An O atom (neighbours In at 2.06 Å (which has 6 O), In at 2.18 Å (6 O), In at 2.24 Å (6 O), In at 2.48 Å (5 O); 2.58 Å from the defect) at an O vacancy holding one H (charge +1; as H on metal; the missing O was bonded to 2 In and 1 Ga; nearest metals Ga at 1.9 Å, In at 2.1 Å, In at 2.7 Å, In at 3.3 Å and In at 3.5 Å) in non-crystalline In-Ga oxide of metal composition In:Ga = 2:1 was studied in LAK ΔSCF on r2SCAN geometries (remark: not checked against measurements; a learned potential made the glass; without the cell's charged background, about 0.2 eV higher per unit of positive charge), where its O 1s core-level binding energy shift relative to the O average in the defect-free film equals 0.15 eV.
Within rev-vdW-DF2, the elementary step Ni(CH2CHCH2)2(ads) → Ni(CH2CHCH2)(CH2CCH2)(ads) + H(ads) on N(CH3)2-precovered (2.9 nm⁻²) δ-Ni2Si(100) with Ni termination, indexed in the b < a < c setting (in-plane cell area 1.05 nm²) (remark: this method missed its lab check on clean surfaces' barriers; the layer rearranges into a higher form than its reference, and a lower one may exist; an adsorbed state may be short-lived) is found to have an E_TS − E_IS, with the adsorbed reactant as initial state of 0.88 eV.
Within harmonic transition-state theory on RPBE//rev-vdW-DF2, MoO2Br2* + SiI3* → MoO2Br* + SiBrI3* on the Mo/Si-terminated tetragonal MoSi2(110) surface (remark: a much lower path may exist) is found to have a base-10 logarithm of the per-site forward rate constant in s⁻¹ at 200 °C and unit coverages of -0.2, a base-10 logarithm of the per-site forward rate constant in s⁻¹ at 300 °C and unit coverages of 2.1, a base-10 logarithm of the per-site forward rate constant in s⁻¹ at 400 °C and unit coverages of 3.8 and a log10 of the site-normalized backward rate constant in s⁻¹ at unit coverages, 300 °C of 7.1.
Within DD-PBE0 on HSE06 geometries, the nitrogen-copper pair (N_O–Cu_i) in sapphire (alumina) (charge +3, spin 3/2, about C1 symmetry, nucleus: O with 4 Al at 1.90 to 2.09 Å and 1 Cu at 1.98 Å, 3.9 Å from the atom with the most spin) is found to have a ¹⁷O Fermi contact term of -8.24 MHz, an anisotropic part b of the ¹⁷O hyperfine interaction (A∥ = a_iso + 2b) of -5.32 MHz, a ¹⁷O NQCC of 2.36 MHz and a net spin within the atom's Voronoi cell of 0.076 electrons.
Within optB88-vdW//rev-vdW-DF2, Ni(CH2CHCH2)Cp adsorbed on Ni/Si-terminated NiSi(111) precovered with 1.9 (Cp) per nm² (in-plane cell area 1.54 nm²) (remark: the same calculation in rev-vdW-DF2 missed its lab check on clean surfaces; the clean surface's cell may differ in width) is found to have an adsorption energy relative to that on the clean surface (positive = destabilized) of -0.12 eV.
a KNbO3(001) thin-film capacitor (polar tetragonal P4mm phase) with Ni-terminated NiAl(001) electrodes at zero bias (short circuit) (16 cation planes thick, ending in NbO2 below and KO above, CsCl-type NiAl strained to fit the film, abrupt single-domain model, polarized toward the top interface, reached by spontaneous reversal from the opposite polarity) was studied in HSE06 band edges on the r2SCAN+rVV10 line-up (remark: this method missed its lab check; sensitive to the k-mesh; carriers spilled into the film in r2SCAN+rVV10, so barriers and fields reflect a pinned band edge, not the interface), where its Schottky barrier for electrons Φ_Bn (P away from the contact) equals 0.24 eV, its n-type Schottky barrier with polarisation pointing towards the interface equals 0.08 eV, its φ_Bp at the interface where P points from the electrode into the film equals 2.67 eV and its hole Schottky barrier height with polarization pointing toward the interface equals 2.83 eV.
The recoil ejection of Si(OH) from the surface of Si0.5Ge0.5(100) with OH bound to the Si and H bound to the Ge of every dimer, alternately on either side of the row (8.413 eV outward normal kick, whole Si(OH) moiety, anchored by 2 Si-Si and 1 Si-Ge back-bonds, Si 2.18 Å below the highest atom, 1.22 nm² cell, 0 K, 1 trajectory) was studied in r2SCAN molecular dynamics, where its Δz of Si(OH) at 8.79 fs equals 0.52 Å, its Δz of Si(OH) at 19.29 fs equals 1.06 Å, its Δz of Si(OH) at 29.79 fs equals 1.50 Å, its Δz of Si(OH) at 44.79 fs equals 2.02 Å, its Δz of Si(OH) at 61.29 fs equals 2.52 Å and its Δz of Si(OH) at 80.79 fs equals 3.02 Å.
gaseous Ir(Me-amd)(C2H4) (name: (N,N'-dimethylacetamidinato)(ethylene)iridium) was studied in G0W0@ωB97X-D3(BJ)//ωB97X-D3(BJ) (remark: not checked against measurements), where its negative of the energy of occupied level 13 relative to vacuum, counted from the highest, degenerate levels grouped equals 14.5 eV, its negative of the energy of occupied level 14 relative to vacuum, counted from the highest, degenerate levels grouped equals 14.9 eV, its negative of the energy of occupied level 15 relative to vacuum, counted from the highest, degenerate levels grouped equals 15.2 eV, its negative of the energy of occupied level 16 relative to vacuum, counted from the highest, degenerate levels grouped equals 15.8 eV, its negative of the energy of occupied level 17 relative to vacuum, counted from the highest, degenerate levels grouped equals 16.5 eV and its negative of the energy of occupied level 18 relative to vacuum, counted from the highest, degenerate levels grouped equals 17.5 eV.
The reaction O(surface) + 2 HCl(g) → 2 Cl(surface) + H2O(g) on clean SrO-terminated tetragonal SrTiO3(001) surface after substitution of 0.8 O nm⁻² by 2 Cl each (surface area of 1.21 nm² per cell) was studied in RPBE//r2SCAN+rVV10 (remark: not checked against measurements), where its avg. reaction energy, zero to current coverage equals -3.34 eV.
Within DFT (LDA), ZrO2 in the tetragonal P42/nmc structure with Tm replacing 12.5% of the cations, charge-balanced by vacancies on 3.12% of the O sites (no applied stress, one SQS realization with cell contents Zr28Tm4O62) (remark: the same calculation in r2SCAN+rVV10 missed its lab check) is found to have a ΔE relative to the polar Pca2_1 phase of -58.4 meV per formula unit.
A surface Ru atom (bonded to O and 9 Ru, and to N of the adsorbate; 1.1 Å below the adsorbate-free surface's top heavy atom; one of 2 alike) beside intact adsorbed NH on Ru(0001), with a quarter layer of O in hcp hollows (2×2) (coverage 0.99 per nm²) was studied in RPBE ΔSCF on r2SCAN+rVV10 geometries, where its Ru 3d5/2 BE (vs. E_F, one-point calibration to experiment) equals 280.26 eV and its Ru 3d5/2 chemical shift referenced to the substrate's own Ru 3d5/2 line equals 0.27 eV.
Within ωB97M-V//ωB97X-D3(BJ), the gas-phase abstraction Ti(CH3)2Cp2 + CH3 → Ti(CH2)(CH3)Cp2 + CH4 (remark: this method missed its lab check on activation energies) is found to have an enthalpic barrier at 298 K from infinitely separated reactants along the doublet reaction path of 41.3 kJ mol⁻¹.